Task: estimate the DFT (r2SCAN) result for chromium(III) telluride [P-31c, trigonal].
Answer: self-consistent r2SCAN anisotropy field 4.4 T, κ (magnetic hardness, r2SCAN, self-consistent) 2.01, upper bound on (BH)_max from self-consistent r2SCAN 60 kJ/m³ and magnetic polarization (J = μ_0M) from r2SCAN 0.55 T